formula	symmetry	system	method	result
Ti2WHfSi4	Pmm2, orthorhombic	-	GGA-PBEsol	electronic density of states near the Fermi level (within about 0.2 eV) 0.532 states/eV per atom; G_VRH 73.06 GPa; Young's modulus (Voigt–Reuss–Hill average) 189.8 GPa; VRH Poisson's ratio 0.299; polycrystalline P-wave velocity 5.739 km s⁻¹; polycrystalline shear wave velocity 3.072 km s⁻¹
AuK2Br2Cl2	Cmmm, orthorhombic	biaxially strained by -1.5% in the (001) plane, cell otherwise fixed	r2SCAN+D4+SOC	electronic density of states near the Fermi level (within about 0.2 eV) 0.428 states/eV per atom; strain energy 1.837 meV atom⁻¹; average in-plane stress (σ_xx + σ_yy)/2 (tensile > 0) -0.688 GPa